Crystal	Symmetry	System	Functional	Remark	Result
Na₂Ca(SO₄)₂	C2/c, no. 15	-	r2SCAN	-	Frohlich constant for electrons 3.70; conduction-band polaron binding energy 187 meV; effective mass of the electron polaron 1.2 mₑ; hole–LO-phonon Fröhlich coupling αh 13.8; average energy of the polar longitudinal-optic modes 48 meV
FeOSe	P21/c	-	r2SCAN	-	rms atomic displacement of iron per Cartesian direction at 298 K 0.096 Å; rms atomic displacement of oxygen per Cartesian direction at 298 K 0.093 Å; rms atomic displacement of selenium per Cartesian direction at 298 K 0.084 Å
PtSe	P4₂/mmc, no. 131	-	r2SCAN	-	average volume per atom 22 Å3/atom
CoMnTeO₆	P4₂nm, no. 102	at 300 K	r2SCAN+U	-	median phonon mean free path for heat conduction 82 nm; median speed of heat-carrying phonons 3.9 km/s; median phonon scattering time for heat-carrying modes 19 ps
BaAu₂SnSe₃S	P1, no. 1	-	r2SCAN and r2SCAN+rVV10	signs depend on the cell's orientation	electronic EO coefficient r11^el -2.47 pm/V; electronic EO coefficient r13^el -1.32 pm/V; electronic EO coefficient r22^el -1.82 pm/V; electronic EO coefficient r43^el 1.02 pm/V; electronic EO coefficient r32^el 1.03 pm/V; electronic EO coefficient r31^el 0.61 pm/V
ZrTi₂Pt₄Sb₄	I-42m, no. 121	mobile electrons	r2SCAN+SOC	The undoped crystal's own electrons and holes change the coefficient by 10 μV/K or more up to 10¹⁹ per cm³ at 900 K, and the second set's often at heavier doping and lower temperature too. Those values hang on the gap, and on giving electrons and holes the same relaxation time. HSE06 gives these bands a gap of 1.40 eV	maximum S²σ/τ at 300 K for abs(S) ≥ 100 μV/K 6.4 ×10¹⁰ W/(m K² s)
NbSiO₄	I4₁/amd, no. 141	at 600 K	r2SCAN	-	cubic anharmonicity of the forces at classical thermal amplitudes as a percentage of the harmonic term 16; % of heat-carrying phonon scattering from 4ph processes 10; off-diagonal contribution to lattice thermal conductivity in percent 6
melilite-type Sr₂MgSi₂O₇	-	-	r2SCAN	signs depend on the cell's orientation	optical-phonon contribution to the Pockels tensor element r41 0.19 pm/V; optical-phonon contribution to the Pockels tensor element r63 0.06 pm/V
KGa3	I-4m2	at 600 K	r2SCAN	-	phonon thermal conductivity along the a axis 0.73 W/(m·K); b-direction phonon thermal conductivity kph 0.73 W/(m·K); κ_lat (c axis) 0.78 W/(m·K)
NH₄NaPO₃F·H₂O	Pc, no. 7	-	r2SCAN+rVV10 and r2SCAN	-	44 component of the elastic stiffness tensor in Voigt notation 9.0 GPa; 55 component of the elastic stiffness tensor in Voigt notation 14.5 GPa; 66 component of the elastic stiffness tensor in Voigt notation 18.3 GPa; 15 component of the elastic stiffness tensor in Voigt notation 1.8 GPa; 25 component of the elastic stiffness tensor in Voigt notation 2.2 GPa; 35 component of the elastic stiffness tensor in Voigt notation 2.4 GPa
C2H2N8O3Pb	C2/c	-	r2SCAN+rVV10	-	specific heat at constant volume at 298 K 0.519 J g⁻¹ K⁻¹
SrLaAuTe₂Se	Cmcm, no. 63	mobile electrons	r2SCAN+SOC	The undoped crystal's own electrons and holes change the coefficient by 10 μV/K or more up to 10¹⁸ per cm³ at 900 K, and the second set's often at heavier doping and lower temperature too. Those values hang on the gap, and on giving electrons and holes the same relaxation time. r2SCAN usually makes a gap too narrow. HSE06 gives these bands a gap of 1.34 eV	thermopower S with 1e+18 carriers/cm³ at 300 K -456 uV/K; thermopower S with 1e+19 carriers/cm³ at 300 K -263 uV/K; thermopower S with 1e+20 carriers/cm³ at 300 K -104 uV/K; thermopower S with 1e+21 carriers/cm³ at 300 K -30 uV/K
triclinic BiNbO₄	-	mobile holes (h⁺)	r2SCAN+SOC	-	thermopower S with 1e+18 carriers/cm³ at 300 K 602 uV/K; thermopower S with 1e+19 carriers/cm³ at 300 K 404 uV/K; thermopower S with 1e+20 carriers/cm³ at 300 K 207 uV/K; thermopower S with 1e+21 carriers/cm³ at 300 K 41 uV/K
AgFe(CO3)2	R-3	-	r2SCAN+U	-	computed min. direct gap 1.58 eV
Mg₆NiO₈	Fm-3m, no. 225	-	r2SCAN+U	-	Frohlich constant for electrons 2.10; conduction-band polaron binding energy 170 meV; effective mass of the electron polaron 1.6 mₑ; hole–LO-phonon Fröhlich coupling αh 4.05; hole polaron stabilization energy 337 meV; polaron-renormalized hole effective mass 13 mₑ
IrGe	Pnma, no. 62	at 300 K	r2SCAN	-	median phonon mean free path for heat conduction 28 nm; median speed of heat-carrying phonons 2.2 km/s; median phonon scattering time for heat-carrying modes 11 ps